Computed values

Formula & Space group & System & Functional & Remark & Electron affinity [eV] \\
\hline
Ga2SeS & R3m & sheet, 3 layers & r2SCAN+D3(BJ) & doubtful & 3.56 \\
AuCsSe$_3$(001) & C2/c & thickness t = 14.1 Å & TASK & - & 2.81 \\
Ca$_4$InSb(101) & P4/mmm & thickness t = 12.9 Å & hybrid DFT (HSE06) & doubtful: this k-mesh is coarse for a metal & 2.26 \\
FrGaSSe(100) & P$\bar{1}$ & thickness t = 11.1 Å & HLE16 & - & 2.99 \\
AuSe$_3$SrY & - & (010)-cut slab, film thickness ~8 Å, plane indexed on the ordered lattice, Te replacing the outermost Se atoms & rev-vdW-DF2 & - & 4.07 \\
chalcopyrite Ga$_{0.5}$Al$_{0.5}$As(110) & - & thickness t = 6.0 Å & WC & - & 4.92 \\
perovskite GaO$_3$Y(100) & - & thickness t = 8.3 Å & DFT (r2SCAN) & - & 3.17 \\
As$_2$LaLi$_3$(10$\bar{1}$0) & P$\bar{3}$m1 & thickness t = 18.7 Å & DFT (PBEsol) & - & 3.68 \\
F$_8$NiY$_2$(001) & C2/m & thickness t = 8.6 Å & r2SCAN+rVV10 & - & 2.54 \\
SnGe3 & Cmcm & (001) surface, 4.2 Å film, hydrogen-capped & DFT (r2SCAN) & - & 3.11 \\
ordered Hg$_{0.4}$Zn$_{0.6}$Se$_{0.4}$Te$_{0.6}$(11$\bar{2}$0) & R3m & thickness t = 6.5 Å & BEEF-vdW & - & 4.41 \\
Cs4TeHI & I4mm & (100) surface, 11.3 Å film & DFT (PBEsol) & - & 1.19 \\
AgAsO$_4$Zn(100) & I$\bar{4}$ & thickness t = 7.5 Å & DFT (PBEsol) & - & 5.44 \\
Ge$_5$Te$_6$(110) & C2/m & thickness t = 11.6 Å & hybrid DFT (HSE06) & doubtful: this k-mesh is coarse for a metal & 4.42 \\
ordered Cd$_{0.8}$Zn$_{0.2}$S(11$\bar{2}$0) & R3m & thickness t = 4.0 Å & hybrid DFT (HSE06) & - & 3.46 \\
CoAlCl6 & - & Zn substituting for Co in a sheet, 1 in 4 & HISS & doubtful & 8.86 \\
MgMn$_2$O$_8$ & P$\bar{3}$m1 & nanosheet, 2-layer stack & mTASK & - & 6.49 \\
ordered Sn$_{0.5}$Ge$_{0.25}$Si$_{0.25}$(110) & I$\bar{4}$2d & H-passivated thin film, t = 4.3 Å & MS1 & - & 3.04 \\
InSbGeTe4 & R3m & sheet, 1 layer & HSEsol & doubtful & 4.92 \\
ordered In$_{0.25}$Al$_{0.75}$P$_{0.25}$As$_{0.75}$(11$\bar{2}$0) & R3m & thickness t = 6.1 Å & DFT (r2SCAN) & - & 4.82 \\
Ag$_2$Cr$_2$Se$_6$Ti(10$\bar{1}$0) & P$\bar{3}$1m & thickness t = 16.3 Å & hybrid DFT (HSE06) & - & 4.81 \\
Al$_2$InSb$_3$(100) & C2 & thickness t = 13.3 Å & PBEsol+D3 & - & 3.86 \\
AgBr$_4$ClPb$_2$(100) & C2/m & thickness t = 17.8 Å & HSE12 & - & 3.96 \\
BaCsH$_6$Ir(110) & F$\bar{4}$3m & thickness t = 11.7 Å & DFT (r2SCAN) & - & 1.17 \\